Simulation summary

- NaGaO₂ (I4̄2d), -3% biaxial strain in the (100) plane, other dimensions held: r2SCAN (remark: without LO-TO splitting) top zone-centre optical mode 759 cm^-1
- Hf2NbBi (P4/mmm): HSE06 (remark: without LO-TO splitting) top zone-centre optical mode 200 cm^-1
- ScNb₂Si (P4/mmm): r2SCAN (remark: without LO-TO splitting) top zone-centre optical mode 341 cm^-1
- GeSnSSe (Cm): r2SCAN (remark: doubtful: it relaxed to a cell whose proportions differ from the given one's by over 8%; without LO-TO splitting) top zone-centre optical mode 292 cm^-1
- IrOI₂ (Immm): r²SCAN+D3(BJ) (remark: doubtful; without LO-TO splitting) top zone-centre optical mode 773 cm^-1
- LiInTe2 (P-3m1), at 6 GPa: HSE06 (remark: without LO-TO splitting) top zone-centre optical mode 307 cm^-1
- orthorhombic LaYO₃ (Pnma), at 9 GPa: r2SCAN (remark: without LO-TO splitting) top zone-centre optical mode 653 cm^-1
- LaNi₂Ga₂ (I4/mmm): r2SCAN (remark: without LO-TO splitting) top zone-centre optical mode 244 cm^-1